DFT results

compound & space group & theory & bulk modulus K [GPa] \\
\hline
Ag$_{24}$CuO$_{32}$Sb$_7$ & P1, triclinic & r2SCAN & 95 \\
HfN$_6$Zr$_4$ & C2/m, monoclinic & r2SCAN & 222 \\
MgInF5 & C2/c & r2SCAN+rVV10 & 95 \\
GdHg$_3$ & P6$_3$/mmc, hexagonal & r2SCAN & 67 \\
Cu$_2$HgSSe$_3$Si & Pmn2$_1$, orthorhombic & r2SCAN+rVV10 & 72 \\
RuTa3S8 & Imm2 & r2SCAN & 39 \\
La2SiAs & Cmcm & r2SCAN+rVV10 & 69 \\
In15ReS8Se16 & P1 & r2SCAN+rVV10 & 18 \\